Computed values

Q: What does MACE-MPA-0 (machine-learned potential) give for NaAgNb2O6 (space group R3)?
A: The lowest ω_opt(Γ) (< 0 if imaginary) is 67.91 1/cm.

Q: What does PET-MAD-S 1.6 (machine-learned potential) give for rhombohedral Ga2BN3 (space group R3)?
A: The lowest ω_opt(Γ) (< 0 if imaginary) is 162.0 1/cm.

Task: estimate the DFT (PBEsol) result for a sheet of As2Te3 (+0.8% biaxial strain in its plane).
Answer: lowest ω_opt(Γ) (< 0 if imaginary) 36.39 1/cm

Q: What does PET-OMat-S (machine-learned potential) give for tetragonal SmLaSb2Te2 (space group P4mm)?
A: The lowest ω_opt(Γ) (< 0 if imaginary) is 17.35 1/cm.

Experiment gives unstrained ZnS (cubic, F-43m) an electronic permittivity of 5.13. Experiment gives unstrained ZnS (zincblende, F-43m) a refractive index of 2.26 (at 3000 nm).
Task: estimate the DFT (PBE) result for zinc blende ZnS (+2% biaxial strain in the (111) plane, other dimensions held).
Answer: lowest ω_opt(Γ) (< 0 if imaginary) 237.7 1/cm, mean high-frequency relative permittivity 5.973 and polarization-averaged long-wavelength refractive index 2.444

Q: What does GFN1-xTB (tight binding) give for orthorhombic boron nitride (space group Fmm2) (+2.4% uniaxial strain along [100])?
A: The lowest ω_opt(Γ) (< 0 if imaginary) is 643.3 1/cm.

Task: estimate the DFT (PBE) result for a 2D sheet of gallium selenide (+1.6% biaxial strain in its plane).
Answer: lowest ω_opt(Γ) (< 0 if imaginary) 58.15 1/cm

Q: What does DFT (PBE) give for Al7P2As5 (space group R3m)?
A: The lowest ω_opt(Γ) (< 0 if imaginary) is 42.25 1/cm, the mean high-frequency relative permittivity is 9.103 and the polarization-averaged long-wavelength refractive index is 3.017.

Task: estimate the AM05 result for cubic LaBi3 (space group Pm-3m).
Answer: lowest ω_opt(Γ) (< 0 if imaginary) 74.17 1/cm

Q: What does CHGNet 0.3.0 (machine-learned potential) give for beta-silicon nitride (-3% uniaxial strain along [1-100], other dimensions held)?
A: The lowest ω_opt(Γ) (< 0 if imaginary) is 136.8 1/cm.

Q: What does DFT (PBE) give for cubic zirconium oxysulfide (space group F-43m)?
A: The lowest ω_opt(Γ) (< 0 if imaginary) is -53.77 1/cm, the mean high-frequency relative permittivity is 10.42, the polarization-averaged long-wavelength refractive index is 3.228 and the birefringence Δn (n_e − n_o) is 0.000.

Q: What does DFT (LDA) give for cubic rubidium germanium bromide (space group Pm-3m) (at 2 GPa)?
A: The lowest ω_opt(Γ) (< 0 if imaginary) is 42.07 1/cm.